Compound, Space group, Case, Functional, Remark, Result
RhIr2RuLa6, R3, "neutral missing iridium atom (v_{Ir}) (next to 6 La and 1 Rh), supercell size: 30 atoms", HSE06, -, electronic density of states near the Fermi level (within about 0.4 eV) 0.498 states/eV per atom
GaCu2Hf2, P4/mbm, "gallium-site tin (Sn_{Ga}), substituted fraction x = 1/6", r2SCAN-L, -, electronic density of states near the Fermi level (within about 0.4 eV) 0.542 states/eV per atom
Nb3ZrMg4N8, R-3m, "neutral nitrogen self-interstitial (N_{i}), supercell size: 32 atoms", r2SCAN, -, electronic density of states near the Fermi level (within about 0.4 eV) 0.259 states/eV per atom
Cu2IrMg3, P-3m1, "neutral missing magnesium atom (v_{Mg}) (next to 7 Cu, 1 Ir and 6 Mg), supercell size: 48 atoms", PBEsol, -, electronic density of states near the Fermi level (within about 0.4 eV) 0.336 states/eV per atom
RhZnMgO4, Imma, "rhodium-site iron (Fe_{Rh}), substituted fraction x = 1/4", GAM, -, electronic density of states near the Fermi level (within about 0.4 eV) 0.450 states/eV per atom; spin polarisation in the vicinity of the Fermi level -23.80 %; net magnetic moment of the simulation cell (spin only) 5.948 μB; largest local magnetic moment (spin contribution) 3.480 μB
CoTi6S2, P31m, "neutral cobalt on the titanium site (Co_{Ti}) (11-fold site), supercell size: 27 atoms", HSE06, -, electronic density of states near the Fermi level (within about 0.4 eV) 0.508 states/eV per atom
Pb2AsI, R3m, "neutral arsenic self-interstitial (As_{i}), supercell size: 28 atoms", HSE06, -, electronic density of states near the Fermi level (within about 0.4 eV) 0.109 states/eV per atom
Al3AgAu4Ca2, C222, -, HSE06, -, electronic density of states near the Fermi level (within about 0.4 eV) 0.344 states/eV per atom
SnIn2Ag8, P-1, "neutral tin on the indium site (Sn_{In}), supercell size: 33 atoms", r2SCAN, -, electronic density of states near the Fermi level (within about 0.4 eV) 0.275 states/eV per atom
Ir2LaGeP, P4/nmm, "neutral phosphorus on the iridium site (P_{Ir}) (4-fold site), supercell size: 30 atoms", r2SCAN, -, electronic density of states near the Fermi level (within about 0.4 eV) 0.438 states/eV per atom
Ti4HfC2N3, C2/m, "neutral missing nitrogen atom (v_{N}) (next to 2 Hf and 4 Ti), supercell size: 30 atoms", rev-vdW-DF2, -, electronic density of states near the Fermi level (within about 0.4 eV) 0.330 states/eV per atom
Zn6BaSi2, P4/mmm, "zinc-site cadmium (Cd_{Zn}) (12-fold site), substituted fraction x = 1/24", optPBE-vdW, -, electronic density of states near the Fermi level (within about 0.4 eV) 0.282 states/eV per atom
Ge6Si5C, Pm, "silicon-site phosphorus (P_{Si}) (site 2 of 5), substituted fraction x = 1/10", HSE06, -, electronic density of states near the Fermi level (within about 0.4 eV) 0.124 states/eV per atom
Ba2PtPdGa6, R-3m, "Hg substituting for Ga, 1 in 18", r2SCAN, -, electronic density of states near the Fermi level (within about 0.4 eV) 0.292 states/eV per atom
IrRh4, R-3m, -, r2SCAN, -, electronic density of states near the Fermi level (within about 0.4 eV) 1.227 states/eV per atom
GaSc3N, Pm-3m, "neutral missing nitrogen atom (v_{N}), supercell size: 35 atoms", HISS, -, electronic density of states near the Fermi level (within about 0.4 eV) 0.506 states/eV per atom
Bi3Sc8AsTe4, R-3m, -, r2SCAN, -, electronic density of states near the Fermi level (within about 0.4 eV) 0.529 states/eV per atom
Hf5ScAu8, Amm2, -, PBEsol, "doubtful: the average over energy may be far from the value at the Fermi level itself, and can even change the other way", electronic density of states near the Fermi level (within about 0.4 eV) 0.624 states/eV per atom
cubic perovskite NbBaO3, -, -, HSE06, -, electronic density of states near the Fermi level (within about 0.4 eV) 0.212 states/eV per atom
MoTi4C4N, R-3m, "neutral titanium on the molybdenum site (Ti_{Mo}), supercell size: 40 atoms", HSE06, -, electronic density of states near the Fermi level (within about 0.4 eV) 0.242 states/eV per atom
CoYSb2, P4/nmm, -, PBEsol, -, electronic density of states near the Fermi level (within about 0.4 eV) 0.593 states/eV per atom; spin polarisation in the vicinity of the Fermi level -3.08 %; largest local magnetic moment (spin contribution) 0.769 μB
Fe2Pd8Sb, C2/m, -, PBEsol, -, electronic density of states near the Fermi level (within about 0.4 eV) 0.727 states/eV per atom; spin polarisation in the vicinity of the Fermi level -45.36 %; largest local magnetic moment (spin contribution) 3.221 μB
NiCu3, P4/mmm, "neutral O interstitial, 32-atom cell", BEEF-vdW, -, electronic density of states near the Fermi level (within about 0.4 eV) 0.688 states/eV per atom
Ti11Sb5, C2, "antimony-site bismuth (Bi_{Sb}) (site 1 of 2), substituted fraction x = 1/10", PBEsol, -, electronic density of states near the Fermi level (within about 0.4 eV) 1.059 states/eV per atom